First-principles data

## Zn4Al (space group C2/m, no. 12)
PET-OMAD-S (machine-learned potential) results
volume: 15 Å³ per atom

## In2GaAl3Sb6 (space group P-4m2, no. 115), neutral Sb_In, 24-atom supercell, elemental reference states
HSE results
remark: doubtful: it includes the strain energy of another functional's geometry
formation energy: 1.9 eV

## ZnGePAs(010) (space group Cc, no. 9), 3.9 Å slab
r²SCAN+D3(BJ) results
surface energy: 0.8 J/m²

## Pd8GaTe2 (space group P-1), (010) surface, 12.0 Å film
HSE results
remark: doubtful: it includes the strain energy of another functional's geometry
surface energy: 1.0 J/m²

## WAl5 (space group P6322), Sn substituting for Al (site 1 of 3), 1 in 30
HSE results
density of states within about 0.4 eV of the Fermi level: 0.177 states/eV per atom

## ordered SrZr0.5Ti0.5O3 (space group C2/m, no. 12), Ag_Sr, substituted fraction x = 1/6
GGA-PBEsol results
substitution energy: 7.5 eV

## CrGa2S4 (space group P-3m1)
OFR2 results
density of states within about 0.2 eV of the Fermi level: 0.508 states/eV per atom
spin polarisation near the Fermi level: 64.58 %
largest spin moment on one atom: 3.466 μB

## Zr3Nb2N5 (space group C2/m, no. 12)
r²SCAN results
volume: 12 Å³ per atom

## RbZnInAs2(100) (space group C2/m, no. 12), 6.7 Å slab
HISS results
electron affinity: 2.9 eV

## In2GaP3 (space group Pmm2, no. 25), As_P (site 4 of 4), substituted fraction x = 1/12
HSE results
computed widest gap near the Fermi level: 1.514 eV
computed gap between filled and empty levels: 1.514 eV

## TiMo5IrAg (space group Pmm2, no. 25), Cd_Ag, substituted fraction x = 1/4
GGA-PBEsol results
substitution energy: 0.0 eV

## SrRhPdP2 (space group I-4m2, no. 119), Zn_Pd, substituted fraction x = 1/5
r²SCAN results
density of states within about 0.4 eV of the Fermi level: 0.539 states/eV per atom

## theta-TaN (space group P-6m2), Ni substituting for Ta, 1 in 18
r²SCAN+rVV10 results
density of states within about 0.4 eV of the Fermi level: 0.129 states/eV per atom

## Y2PTe(11-20) (space group R-3m, no. 166), 6.1 Å slab
GGA-PBEsol results
remark: doubtful
density of states within about 0.2 eV of the Fermi level: 0.438 states/eV per atom

## Ti4Pd4Zn(001) (space group I4/mmm, no. 139), 5.7 Å slab
GGA-PBEsol results
density of states within about 0.2 eV of the Fermi level: 1.251 states/eV per atom

## Hf2GeSb (space group P6_3/mmc, no. 194), neutral Ge_Hf, supercell size: 32 atoms
optB88-vdW results
density of states within about 0.4 eV of the Fermi level: 0.451 states/eV per atom